Simulation summary

Y2SbTe (11-20) surface (R-3m, No. 166), film thickness 4.3 Å by PBEsol => electron work function 3.41 eV
Ca2Pt2In (C2/c), (100) surface, 14.5 Å film by r2SCAN+SOC => electron work function 3.29 eV
PdIn4 (001) surface (P4/nbm, No. 125), film thickness 5.8 Å by PBEsol (remark: doubtful: the k-mesh, or the interpolation on it, may be too coarse) => electron work function 4.18 eV
Ti8Al (001) surface (I4/mmm, No. 139), film thickness 7.9 Å by PBEsol => electron work function 4.00 eV
Mo5Ir4Ni (110) surface (P4/mmm, No. 123), film thickness 7.7 Å by PBEsol => electron work function 4.72 eV
TiCr2, thin film exposing the (10-10) face, around 8 angstroms thick, outermost chromium swapped out for molybdenum by LDA => electron work function 4.19 eV
Ba2TaAs3, thin film exposing the (100) face, around 13 Å in thickness, indices relative to the ordered structure's axes by HSE06 (remark: doubtful: this k-mesh is coarse for a metal) => electron work function 2.20 eV
TiNb4Mo5 (101) surface (P4/mmm, No. 123), film thickness 12.5 Å by r²SCAN => electron work function 3.77 eV
Ru2PtAl3 (P4/mmm), (101) surface, 11.4 Å film by r²SCAN => electron work function 3.90 eV
V4FeGe3 (I4/mcm), (100) surface, 9.4 Å film by PBEsol => electron work function 4.48 eV
Ti3Co2Al3 (P-62m), (10-10) surface, 5.8 Å film by WC => electron work function 3.69 eV
Hf2TaSSe5 (Cm, No. 8), 2D form, 1 layer thick by LDA => electron work function 5.23 eV
ZrNbN (100) surface (P4/nmm, No. 129), film thickness 8.2 Å by HSE06 => electron work function 3.11 eV
LaRuSn, (001) film, about 10 Å thick (on the ordered crystal's own axes), with Lu for the outermost La by PBEsol => electron work function 3.37 eV
ZrTiPd (100) surface (P4/nmm, No. 129), film thickness 7.9 Å by LDA => electron work function 3.93 eV
Ni2Cu (110) surface (C2/c, No. 15), film thickness 10.7 Å by WC => electron work function 4.34 eV
Mg3YCu3, (0001) film, about 9 Å thick (on the ordered crystal's own axes), with Zn for the outermost Mg by HSE12s => electron work function 3.76 eV
MgRuO4 (001) surface (P21/c, No. 14), film thickness 10.0 Å by PBEsol => electron work function 5.45 eV
Hf2RuAu6 (001) surface (C2/m, No. 12), film thickness 18.5 Å by LDA => electron work function 4.59 eV
MgZrPd2 (110) surface (Fm-3m, No. 225), film thickness 11.4 Å by mBEEF => electron work function 3.98 eV
InBi (101) surface (P4/nmm, No. 129), film thickness 3.5 Å by HSE06 (remark: doubtful) => electron work function 4.27 eV
YHfP2, thin film exposing the (11-20) face, ~8 Å thick, indexed on the ordered crystal's axes, outermost Y replaced by Lu by HSE12s => electron work function 3.79 eV
V7Co6, thin film exposing the (10-11) face, around 8 angstroms thick, outermost cobalt swapped out for rhodium by PBEsol (remark: doubtful: the cells may differ in a second way, such as a distortion that only some of them made, so their differences needn't come from the stated change) => electron work function 4.31 eV
Mn2Pt5Zn, thin film exposing the (100) face, slab thickness ca. 8 Å, Miller indices {110} referred to the underlying cubic lattice by r²SCAN => electron work function 4.59 eV
ZrTaRu (110) surface (I4mm, No. 107), film thickness 11.3 Å by rev-vdW-DF2 => electron work function 4.25 eV
Sc3AgIn2 (110) surface (P4/mmm, No. 123), film thickness 4.7 Å by rMS-RPBEl => electron work function 3.51 eV
CaNiAsN (100) surface (P4/nmm, No. 129), film thickness 7.3 Å by LDA => electron work function 3.08 eV
TaWC2 (11-20) surface (P-6m2, No. 187), film thickness 7.4 Å by HSEsol => electron work function 4.51 eV
Ta6NbCo6 (10-11) surface (R-3m, No. 166), film thickness 8.4 Å by HSE06 => electron work function 4.23 eV
Y5ScCu4 (P4/mmm), (110) surface, 4.8 Å film by HSE06 => electron work function 2.99 eV
TaW2SnS8, neutral S-site vacancy (V_{S}) (next to 1 Ta and 2 W) in a sheet, supercell of 36 atoms by optPBE-vdW => electron work function 5.99 eV
Ti2Co (101) surface (I4/mmm, No. 139), film thickness 11.3 Å by BEEF-vdW (remark: doubtful) => electron work function 3.30 eV